Benchmark for Ti3SnC2 (P63/mmc)

### Density
| source | value | notes |
|---|---|---|
| DFT (LDA) | 6.27 g/cm³ | calculated |
| expt. | 5.95 g/cm³ | theoretical density from lattice parameters |

### Young's modulus
| source | value | notes |
|---|---|---|
| DFT (LDA) | 313 GPa | calculated |
| expt. | 245 GPa | 312 MAX phase, polycrystal, 298 K, nanoindentation |